Computed values

Crystal & Space group & System & Method & Remark & Result \\
\hline
vacuum-separated ZrO2 (112) slab containing 8 cation planes and constructed from the tetragonal structure (space group P42/nmc) & - & indexed on a 3.6 × 3.6 × 5.2 Å cell, with 1 HCl taken up on each face per 37 Å² cell & r2SCAN+rVV10 & not checked against measurements; it may have no barrier to the lower form; sensitive to the arrangement of H; only metastable & mean cation–anion bond length in cation layer 1 (numbered from the higher-vacuum-level side) 2.131 Å; mean cation–anion bond length in cation layer 2 (numbered from the higher-vacuum-level side) 2.114 Å; mean cation–anion bond length in cation layer 3 (numbered from the higher-vacuum-level side) 2.169 Å; mean cation–anion bond length in cation layer 4 (numbered from the higher-vacuum-level side) 2.150 Å; mean cation–anion bond length in cation layer 5 (numbered from the higher-vacuum-level side) 2.149 Å; mean cation–anion bond length in cation layer 6 (numbered from the higher-vacuum-level side) 2.170 Å \\
decomposition of chemisorbed or physisorbed AlH(CH3)2 to surface-bound Al(CH3)2 and H on Al/Sc-terminated Al3Sc(111) & - & - & RPBE//rev-vdW-DF2 & this method puts whole depositions too far uphill & reaction energy for separately adsorbed reactants and products -0.32 eV \\
gas-phase dissociative ionization e⁻ + NiCp(allyl) → NiCp + allyl⁺ + 2 e⁻ & - & - & B2GP-PLYP-D3(BJ)//ωB97X-D3(BJ) & not checked against measurements & minimum energy thermochemically required for the reaction at 0 K 11.33 eV \\
clean (110) surface of NiAl & - & F atom (bonded to Mo; F-Mo 1.85 Å) of intact adsorbed MoF6, coverage 1.08 per nm² & r2SCAN ΔSCF on r2SCAN+rVV10 geometries & its lab check passed, but had no case like this; partly dissociated, with a bond stretched by over 18% & F 1s core-electron binding energy (CEBE) from EF on a scale anchored to one measured line 683.76 eV \\
Ga(tBu)3 adsorbed on α-cristobalite SiO2(101) with 4.9 single silanols per nm² & - & coverage 0.61 per nm², intact & RPBE-D3//r2SCAN+rVV10 & the same calculation in r2SCAN+rVV10 missed its lab check & adsorption energy E_ads (negative = exothermic) -0.85 eV \\
Ru(CH3C(CH2)CH3)Cl(CO)3 adsorbed on RuAl(100) terminated by a layer of Al atoms & - & - & rev-vdW-DF2 & - & Bader charge on the adsorbate (net) -2.68 e; ΔΦ upon adsorption (1 adsorbate per 1.61 nm²) 0.57 eV; top harmonic vibrational frequency of the adsorbed species 3098 cm^-1 \\
CH3CH(CH3)CHC(CH3)CH3 adsorbed on Ru(10-11) & - & - & r2SCAN+rVV10//rev-vdW-DF2 & the same calculation in rev-vdW-DF2 missed its lab check on binding energies & harmonic ΔG_ads at 200 °C, 10 Pa -0.49 eV; harmonic ΔG_ads at 300 °C, 10 Pa -0.19 eV; harmonic ΔG_ads at 400 °C, 10 Pa 0.11 eV \\
tetragonal Al8CaCu4 & I4/mmm & r2SCAN structure & LAK & - & resistivity–mean free path product for transport along a, constant-λ approximation 18.9 ×10⁻¹⁶ Ω m²; c-axis ρ₀λ figure of merit in the constant-mean-free-path approximation 19.2 ×10⁻¹⁶ Ω m²; ρ·λ (constant-MFP model, with ρ taken as 3/Tr σ) 19.0 ×10⁻¹⁶ Ω m² \\
unimolecular decomposition of SeHI(g) to SeH(g) and I(g) & - & - & r2SCAN-D4//ωB97X-D3(BJ) & not checked against measurements & energy required to break the bond at T = 0 K 1.74 eV \\
cleavage of the Ge–Si bond by aqueous OH⁻ in the Ge(SiH3)3-SiH3 cluster model of SiGe & - & 3 further explicit waters, etchant at 1 mol/L, direct path with no adduct & PBE0-D3(BJ)/SMD//B3LYP-D4 & this method missed its lab check & free energy of the pre-reaction complex with respect to the isolated reactants at 25 °C 34.2 kJ mol⁻¹; free energy at 25 °C of the bond-cleaved intermediate with a new group on the centre, relative to the isolated reactants 125.4 kJ mol⁻¹; free energy of the hydrogen-transfer transition state TS2 with respect to the isolated reactants at 25 °C 130.7 kJ mol⁻¹; ΔG of the product complex vs. separated reactants (25 °C) 53.8 kJ mol⁻¹ \\
TiO2 in non-crystalline form & - & one H2O molecule & rev-vdW-DF2 on r2SCAN+rVV10 geometries & not checked against measurements; a learned potential made the glass; for the intact gas, which may also react with the glass; in some cells the gas reacts beyond the saddle, or a lower path may be missing, or the gas only turns or shifts at the saddle & gas permeation barrier, taken as the maximum insertion energy along the easiest path through the glass with respect to the free gas (median of 5 supercells) 1.57 eV; energy barrier for diffusion along the easiest path through the glass (highest point minus lowest-energy site, median of 5 supercells) 2.16 eV \\
H2O adsorbed on Si-terminated tetragonal WSi2(112) & - & - & rev-vdW-DF2 & - & shortest interfacial O–Si bond, adsorbate O to surface Si 2.10 Å; intra-adsorbate O–H bond length 0.98 Å \\
diffusion of the Al vacancy along the Σ5 (310)[001] symmetric tilt grain boundary in CsCl-type IrAl & - & - & r²SCAN & not checked against measurements & ΔEm ([001]) 1.02 eV; ΔEm ([1-30]) 3.42 eV; minimum migration barrier over directions, relative to the bulk value -1.49 eV; migration barrier in the easiest direction minus the bulk's, plus the segregation energy -1.03 eV \\
adsorbed layer of bromine atoms on the Si termination of C49-TiSi2(021) (lattice constants a < c < b) & - & 1.36 nm² cell & optB88-vdW//rev-vdW-DF2 & not checked against measurements & average formation energy per adsorbate at a coverage of 0.7 nm⁻², relative to gas-phase Br2 -2.03 eV; average formation energy per adsorbate at a coverage of 3.7 nm⁻², relative to gas-phase Br2 -1.96 eV; average formation energy per adsorbate at a coverage of 5.2 nm⁻², relative to gas-phase Br2 -1.91 eV; average formation energy per adsorbate at a coverage of 7.4 nm⁻², relative to gas-phase Br2 -1.81 eV \\
anatase TiO2 with 2 Al for Ti and 1 Mo for Ti in 8 formula units & - & lowest arrangement found, stress-free, space group Cm, the ideal anatase cell's axes a ≤ b, single domain at 0 K and fixed strain & PBEsol & the same calculation in r2SCAN+rVV10 missed its lab check & directionally averaged static relative permittivity εr 34.1; static relative permittivity along the a axis 36.5; εb(0) 41.6; static permittivity parallel to the c axis 24.3 \\
(110) facet of CuCl & - & ligand transfer Cl* + CF3COOH → CF3COO* + HCl, which hands CF3COO to a top Cu atom (originally bonded to 3 Cl), 1.60 nm² cell & HSE06-D3(BJ)//r2SCAN+rVV10 & not checked against measurements; the whole slab distorted, so it may not be the real surface & adsorption energy of the unreacted molecule (negative = exothermic) -0.63 eV; reaction energy from the separated reactants to the separated products, in the surface's lowest form found 1.04 eV \\
4H-CSi & - & B_Si-V_Si, in the lowest form on its migration path & r²SCAN & a rival form or path lies close; the pair may not be bound; not checked against measurements & relaxation volume in charge state -2 with the Fermi level at the valence band maximum -3.4 Å3; Ω_rel for q = -2 with EF at the conduction-band minimum -4.1 Å3 \\
the gas-phase reaction SiH2(NHtBu)2 → SiH(NHtBu)2 + H & - & - & PBE0-D3(BJ) & - & r(Si-H), leaving ligand, reactant geometry 1.490 Å; summed Wiberg-Mayer bond order to the departing ligand 0.89; relaxed force constant (1/compliance constant) of the scissile bond 272 N/m; QTAIM charge of the leaving ligand in the reactant -0.70 e; ΔE_elec for dissociation into unrelaxed fragments 389 kJ mol⁻¹ \\
gas-phase ion-pair process e⁻ + Ni(O2CH)2 → Ni(O2CH)⁺ + O2CH⁻ + e⁻ & - & - & PBE0-D3(BJ)//ωB97X-D3(BJ) & not checked against measurements; a ground state's spin is unsure & minimum energy thermochemically required for the reaction at 0 K 8.98 eV \\
Pd2Si & P-62m & randomly placed Pd atoms on Si sites, 12.2 per 100 lattice sites, or 37% of the Si sites & PBEsol & the lattice partly rebuilt itself on relaxing; a cell changed shape, which a film might not allow & ρ 10.4 g/cm³; (V − V_perfect)/V_perfect at equal number of lattice sites (uncertainty ≥ 0.5 pp) 3.4 % \\
gaseous Ni(PF3)2 & - & name: bis(trifluorophosphine)nickel & binary-encounter-Bethe (BEB) theory on Hartree-Fock orbitals with an ωB97M-V threshold & not checked against measurements; its ionization threshold is unsure; Hartree-Fock's electronic state may differ from DFT's & total electron ionization (EI) cross-section maximum 13.4 Å²; electron energy at the ionization cross section maximum 122 eV \\
amorphous Ga2O3 & - & Ga atom (bonded to 5 O and 1 H; to 5 O without the defect; 2.08 Å from the defect) at an O vacancy holding two H (charge 0; as two H on metals; the missing O was bonded to 3 Ga; nearest metals Ga at 1.7 Å, Ga at 1.9 Å, Ga at 2.1 Å, Ga at 2.9 Å and Ga at 3.2 Å) & r²SCAN & not checked against measurements; a learned potential made the glass; with the core hole its sign may differ & initial-state gallium 1s core-electron binding energy minus its mean value in the film without defects 0.12 eV; Ga 1s binding energy shift in the initial-state approximation, relative to the same atom without the defect 0.21 eV \\
gas-phase reaction MoF6 + H2O → MoF5(OH) + HF & - & - & PBE0-D3(BJ) & - & modulus of the imaginary harmonic frequency of the transition structure 440 cm^-1; dTS(O-H), breaking bond 1.281 Å; dTS(Mo-F), breaking bond 2.213 Å; F-H distance of the forming bond at the TS 1.073 Å; Mo-O distance of the forming bond at the TS 2.039 Å \\
hydroxylated rutile SnO2(110), with 4.7 terminal OH and 4.7 bridging OH per nm² & - & reaction O-Sn(NMe2)3* + H2O → O-Sn(NMe2)2(OH)* + HNMe2 (co-reactant's ligand exchange; following O-H* + Sn(NMe2)4 → O-Sn(NMe2)3* + HNMe2; the grafted Sn is bonded to one O and one OH of the surface), 1.29 nm² cell & r2SCAN+rVV10 & not checked against measurements; sensitive to the slab's thickness & precursor-state adsorption energy before reaction (negative = bound) -0.82 eV; energy change from the separated reactants to the separated products, at the energetically preferred site found -0.54 eV; reaction energy to the adsorbed product state, referenced to the separated reactants, before desorption -0.44 eV \\